First-principles data

Task: estimate the r2SCAN+D3(BJ) result for ordered Hf<sub>0.75</sub>Zr<sub>0.25</sub>S<sub>1.75</sub>Te<sub>0.25</sub> (#156).
Answer: a 3.669 Å and unit-cell parameter c 24.07 Å

Task: estimate the r2SCAN result for the point defect Cd<sub>Ta</sub> (4-fold site) in Ta<sub>5</sub>Si<sub>3</sub> (#69) (sublattice concentration 1/20).
Answer: a 9.236 Å, b lattice parameter 9.237 Å, unit-cell parameter c 11.88 Å, mean dopant-site bond length (CN = 4) 2.570 Å and per-atom volume change ΔV/V<sub>0</sub> 0.342 %

Q: What does r2SCAN give for the point defect Zr<sub>Nb</sub> in Li<sub>3</sub>LaNb<sub>4</sub>O<sub>12</sub> (#204) (sublattice concentration 1/8)?
A: The a is 7.697 Å, the mean dopant-site bond length (CN = 6) is 2.084 Å and the per-atom volume change ΔV/V<sub>0</sub> is 0.790 %.

Task: estimate the r2SCAN result for In substituting for Zn in BaZn2Bi2 (P-3m1) (1 in 12).
Answer: a 4.768 Å, unit-cell parameter c 8.062 Å, mean dopant-site bond length (CN = 4) 2.957 Å and per-atom volume change ΔV/V<sub>0</sub> 1.904 %

Task: estimate the HSE06 result for the point defect Cd<sub>Ge</sub> (5-fold site) in post-titanite CaGe<sub>2</sub>O<sub>5</sub> (sublattice concentration 1/8).
Answer: a 7.450 Å, b lattice parameter 8.406 Å, unit-cell parameter c 5.722 Å, mean dopant-site bond length (CN = 5) 2.046 Å and per-atom volume change ΔV/V<sub>0</sub> 3.154 %

Task: estimate the r2SCAN result for the point defect Si<sub>B</sub> in Ga<sub>3</sub>BAs<sub>4</sub> (#1) (sublattice concentration 1/4).
Answer: a 3.936 Å, b lattice parameter 6.699 Å, unit-cell parameter c 6.708 Å, mean dopant-site bond length (CN = 4) 2.437 Å and per-atom volume change ΔV/V<sub>0</sub> 2.650 %

Q: What does r2SCAN give for TaMn3 (P3m1) (remark: not the ground state; doubtful)?
A: The a is 4.886 Å and the unit-cell parameter c is 7.777 Å.

Q: What does r2SCAN give for a freestanding sheet of ordered HfS<sub>1.5</sub>Se<sub>0.5</sub>?
A: The a is 7.336 Å and the distance between the outermost atomic planes is 3.229 Å.

Q: What does r2SCAN give for a sheet of HfSe2?
A: The a is 3.775 Å and the distance between the outermost atomic planes is 3.102 Å.

Task: estimate the r2SCAN result for MnFe5PtPd (Amm2).
Answer: a 3.014 Å, b lattice parameter 8.428 Å and unit-cell parameter c 8.342 Å

Q: What does r2SCAN give for Cu substituting for Rh (site 1 of 2) in NbRh (Pmma) (1 in 12)?
A: The a is 13.68 Å, the b lattice parameter is 2.833 Å, the unit-cell parameter c is 4.824 Å, the mean dopant-site bond length (CN = 12) is 2.797 Å and the per-atom volume change ΔV/V<sub>0</sub> is -0.458 %.

Q: What does r2SCAN+rVV10 give for the point defect Sb<sub>Te</sub> (site 1 of 3) in ordered W<sub>0.5</sub>Mo<sub>0.5</sub>S<sub>0.5</sub>Te<sub>1.5</sub> (#8) (sublattice concentration 1/12)?
A: The a is 6.910 Å, the b lattice parameter is 27.48 Å, the unit-cell parameter c is 3.448 Å, the mean dopant-site bond length (CN = 3) is 2.752 Å and the per-atom volume change ΔV/V<sub>0</sub> is -0.960 %.

Task: estimate the r2SCAN result for the point defect Si<sub>C</sub> in MgTi<sub>2</sub>C (#166) (sublattice concentration 1/7).
Answer: a 3.149 Å, unit-cell parameter c 22.31 Å, mean dopant-site bond length (CN = 6) 2.367 Å and per-atom volume change ΔV/V<sub>0</sub> 4.001 %

Task: estimate the r2SCAN result for YCu<sub>4</sub> (#139).
Answer: a 5.815 Å, unit-cell parameter c 4.500 Å, volumetric mass density 7.488 g/cm3, average nearest-neighbour interatomic distance 2.407 Å and minimum interatomic distance 2.294 Å

Task: estimate the r2SCAN result for Te substituting for S (site 3 of 3) in Cu3SbS4 (Pmn21) (1 in 16).
Answer: a 7.628 Å, b lattice parameter 6.589 Å, unit-cell parameter c 6.311 Å, mean dopant-site bond length (CN = 4) 2.591 Å and per-atom volume change ΔV/V<sub>0</sub> 2.454 %

Task: estimate the HSE06 result for P substituting for Se in NaAlSe2 (I-42d) (1 in 16).
Answer: a 6.569 Å, unit-cell parameter c 9.810 Å, mean dopant-site bond length (CN = 2) 2.353 Å and per-atom volume change ΔV/V<sub>0</sub> 0.044 %